DFT-r2SCAN predicts that PdRh in P3m1, no. 156 has a worst-axis resistivity scaling figure of merit ρ_0 × λ of 9.22 ×10⁻¹⁶ Ω m².
DFT-r2SCAN gives SnAu₂Pd₄ in P1, no. 1 a worst-axis resistivity scaling figure of merit ρ_0 × λ of 21.6 ×10⁻¹⁶ Ω m².
DFT-r2SCAN gives SnCdPt₆ in P4/mmm, no. 123 a worst-axis resistivity scaling figure of merit ρ_0 × λ of 11.7 ×10⁻¹⁶ Ω m².
DFT-r2SCAN predicts that W₂Nb₃Ta₂ in C2/m, no. 12 has a worst-axis resistivity scaling figure of merit ρ_0 × λ of 7.45 ×10⁻¹⁶ Ω m².
DFT-r2SCAN predicts that Cu₂IrHf₃ in P3̄m1, no. 164 has a worst-axis resistivity scaling figure of merit ρ_0 × λ of 19.4 ×10⁻¹⁶ Ω m².
DFT-r2SCAN predicts that Mg2Zr2Zn15 in R-3m has a worst-axis resistivity scaling figure of merit ρ_0 × λ of 26.4 ×10⁻¹⁶ Ω m².
DFT-r2SCAN gives CmIrO₄ in P2₁/c, no. 14 a worst-axis resistivity scaling figure of merit ρ_0 × λ of 97.0 ×10⁻¹⁶ Ω m² and a spin polarisation of the current of 100 %.
DFT-r2SCAN predicts that GaIrNi₃ in P2₁/c, no. 14 has a worst-axis resistivity scaling figure of merit ρ_0 × λ of 17.7 ×10⁻¹⁶ Ω m² and a spin polarisation of the current of 50 %.
DFT-r2SCAN gives BeIr₅Mg₂B₂ in P4/mbm, no. 127 a worst-axis resistivity scaling figure of merit ρ_0 × λ of 25.6 ×10⁻¹⁶ Ω m².
DFT-r2SCAN predicts that OsZnCa₂O₆ in P2₁/c, no. 14 has a worst-axis resistivity scaling figure of merit ρ_0 × λ of 170 ×10⁻¹⁶ Ω m² and a spin polarisation of the current of 100 %.
DFT-r2SCAN predicts that Ga₂CoTa₆ in P6̄2m, no. 189 has a worst-axis resistivity scaling figure of merit ρ_0 × λ of 47.0 ×10⁻¹⁶ Ω m².
DFT-r2SCAN predicts that Al₂Mg₄Y in Cmmm, no. 65 has a worst-axis resistivity scaling figure of merit ρ_0 × λ of 17.0 ×10⁻¹⁶ Ω m².
DFT-r2SCAN predicts that MoV in Imma, no. 74 has a worst-axis resistivity scaling figure of merit ρ_0 × λ of 9.42 ×10⁻¹⁶ Ω m².
DFT-r2SCAN predicts that VMo3Rh6 in P21/m has a worst-axis resistivity scaling figure of merit ρ_0 × λ of 24.6 ×10⁻¹⁶ Ω m² and a spin polarisation of the current of 16 %.
DFT-r2SCAN predicts that SnMg₁₄Sb in P6̄m2, no. 187 has a worst-axis resistivity scaling figure of merit ρ_0 × λ of 17.4 ×10⁻¹⁶ Ω m².
DFT-r2SCAN predicts that Ni2PtCu in I4/mmm has a worst-axis resistivity scaling figure of merit ρ_0 × λ of 10.5 ×10⁻¹⁶ Ω m² and a spin polarisation of the current of 46 %.
DFT-r2SCAN predicts that Al₃Nb₅B in P6₃/mcm, no. 193 has a worst-axis resistivity scaling figure of merit ρ_0 × λ of 24.5 ×10⁻¹⁶ Ω m².
DFT-r2SCAN predicts that YRuPd2Ga4 in R-3m has a worst-axis resistivity scaling figure of merit ρ_0 × λ of 46.7 ×10⁻¹⁶ Ω m².
r2SCAN+rVV10 gives VCuSrTe₃ in P2₁/m, no. 11 a worst-axis resistivity scaling figure of merit ρ_0 × λ of 153 ×10⁻¹⁶ Ω m² and a spin polarisation of the current of 37 %.
DFT-r2SCAN gives In₄Ag₂PtBa in R3̄m, no. 166 a worst-axis resistivity scaling figure of merit ρ_0 × λ of 66.7 ×10⁻¹⁶ Ω m².
DFT-r2SCAN predicts that In₄La₅Ca in P4/mmm, no. 123 has a worst-axis resistivity scaling figure of merit ρ_0 × λ of 136 ×10⁻¹⁶ Ω m².
DFT-r2SCAN predicts that Y4Rh3Si in Pmm2 has a worst-axis resistivity scaling figure of merit ρ_0 × λ of 81.1 ×10⁻¹⁶ Ω m².
DFT-r2SCAN predicts that AlPtHf in P6̄2m, no. 189 has a worst-axis resistivity scaling figure of merit ρ_0 × λ of 27.2 ×10⁻¹⁶ Ω m².
DFT-r2SCAN gives CrB-type PtNd a worst-axis resistivity scaling figure of merit ρ_0 × λ of 19.0 ×10⁻¹⁶ Ω m².